{"compound": "gaseous HfCl3(O2CH)⁻", "system": "doublet, anion of: trichloro(formato)hafnium", "method": "ωB97X-D3(BJ)", "smallest Cl-Hf-O angle [degrees]": 87, "largest Cl-Hf-O angle [degrees]": 153, "O-Hf-O angle [degrees]": 57}